DFT results

LaNi2SiN in Cmcm, No. 63 / MACE-MPA-0 (machine-learned potential) / volume 14.0 Å³/atom
NaCuIn2Se2Te2 in C2, No. 5 / DFT-LDA / formation energy -0.42 eV/atom
Co2RuPd in P21/m, No. 11 / EV93 / density of states within about 0.2 eV of the Fermi level 1.140 states/eV per atom / spin polarisation near the Fermi level -27.13 % / largest spin moment on one atom 1.837 μB
CO2 in Pbcn, No. 60 / DFT-LDA / hole mass (harmonic mean over directions) 2.585 m_e
NiAgPd2Al2 in P3m1 / MACE-MPA-0 (machine-learned potential) / bulk modulus 135 GPa
Y2Au2ZnHg2 in P-1, No. 2, 25% unlike-species pairs, P-1 ordering / r²SCAN / volume 21.7 Å³/atom
La4BiAs2Te in Cmmm, No. 65 / r²SCAN / density of states within about 0.4 eV of the Fermi level 0.306 states/eV per atom / energy relative to the P2/m order 66.68 meV/atom
BaCuO2 in P4/nmm, No. 129 / r²SCAN (remark: doubtful) / magnetic moment 0.25 μB/atom
K2ScTlI6 in R3, No. 146 / GGA-PBEsol / volume 42.9 Å³/atom
SrCaFeH6 in F-43m, No. 216 / r²SCAN / volume 10.4 Å³/atom
WMo2S6, sheet, +4.5% biaxial strain in its plane / MS2 / electron affinity 5.09 eV
SrPd3B in Imma, No. 74, lattice parameters set to SrNi3B values / DFT-LDA / calculated band gap 0.00 eV